When LaGdCu2O2Se2 in P4mm is calculated with DFT-r2SCAN, the electron effective mass is 0.37 m_e. We ran DFT-r2SCAN on gadolinium disulfide (GdS2) in P21/c and found that its electron effective mass is 0.42 m_e. When NaEr(PO4)F in C2/m is calculated with DFT-r2SCAN, the electron effective mass is 0.51 m_e. We ran r2SCAN+rVV10 on Ba3AlP3 in P21/c and found that its electron effective mass is 0.80 m_e. When Sr2Mn2OSe2F2 in I4/mmm is calculated with DFT-r2SCAN, the electron effective mass is 1.30 m_e. When RbAgNdCl5 in C2/c is calculated with r2SCAN+rVV10, the electron effective mass is 0.85 m_e. When Cs2PuBr2Cl4 in I4/mmm is calculated with r2SCAN+rVV10, the electron effective mass is 33.00 m_e. When K4HF3 in Pm-3m is calculated with DFT-r2SCAN, the electron effective mass is 1.00 m_e. We ran r2SCAN+U on TiSb3(PO4)6 in R3 and found that its electron effective mass is 4.00 m_e. We ran DFT-r2SCAN on NaAm3Ti2Sb2O14 in C2/m and found that its electron effective mass is 7.30 m_e. When KLiIn2O4 in Cmcm is calculated with DFT-r2SCAN, the electron effective mass is 0.26 m_e. When Rb3Cu2CoF9 in Cm is calculated with r2SCAN+U, the electron effective mass is 3.00 m_e. We ran r2SCAN+rVV10 on barium hexaselenohypodiphosphate (Ba2P2Se6) in R-3 and found that its electron effective mass is 0.37 m_e. We ran r2SCAN+rVV10 on RhAt3 in C2/m and found that its electron effective mass is 0.70 m_e. We ran r2SCAN+U on Ca3Fe2Ga2O10 in Pc and found that its electron effective mass is 0.93 m_e. We ran DFT-r2SCAN on GeV4S8 in I-4m2 and found that its electron effective mass is 0.93 m_e. When RbKMg2H6 in P4/mmm is calculated with DFT-r2SCAN, the electron effective mass is 0.37 m_e. We ran DFT-r2SCAN on matteuccite (NaHSO4·H2O) and found that its electron effective mass is 0.55 m_e. We ran DFT-r2SCAN on CuAlW2O8 in P2/c and found that its electron effective mass is 2.40 m_e. When KGdMgSe3 in Cmcm is calculated with r2SCAN+rVV10, the electron effective mass is 17.00 m_e. We ran r2SCAN+rVV10 on Cs2AuBr7 in I4/mmm and found that its electron effective mass is 0.36 m_e. We ran DFT-r2SCAN on FrLiPbO3 in P21/m and found that its electron effective mass is 0.40 m_e. When Li4I2BrCl in Pmn21 is calculated with r2SCAN+rVV10, the electron effective mass is 0.42 m_e. When KPbPmBr6 in P-31c is calculated with r2SCAN+rVV10, the electron effective mass is 14.00 m_e. We ran r2SCAN+rVV10 on Rb3CeBi2S6 in C2/m and found that its electron effective mass is 1.00 m_e. We ran DFT-r2SCAN on Ho2HgO4 in C2/m and found that its electron effective mass is 1.20 m_e. We ran DFT-r2SCAN on Li2TaNbO6 in P4mm and found that its electron effective mass is 0.54 m_e. When CsBiMgSe3 in P21/m is calculated with r2SCAN+rVV10, the electron effective mass is 0.43 m_e. When RbScW2O8 in P-3m1 is calculated with DFT-r2SCAN, the electron effective mass is 1.30 m_e. When C19H19FeN in P21 is calculated with r2SCAN+rVV10, the electron effective mass is 12.00 m_e. We ran r2SCAN+rVV10 on ZrGeTe3Se in Cmc21 and found that its electron effective mass is 0.54 m_e. We ran DFT-r2SCAN on Li3MnAmN3 in R-3 and found that its electron effective mass is 1.70 m_e.